DFT results

Within LDA, MgHgO2 (space group R-3m) is found to have a volume of 12.8 Å³ per atom.

CaZn5Te6 (space group P3m1) was studied in EV93, where its electron effective mass equals 0.15 electron masses.

Within MACE-MPA-0 (machine-learned potential), NaCu3O2 (space group P2) (remark: without LO-TO splitting) is found to have a highest zone-center phonon of 642 cm⁻¹.

ZrPtS3Se (space group Cm) was studied in TM (remark: doubtful), where its hole mass (harmonic mean over directions) equals 0.494 m_e.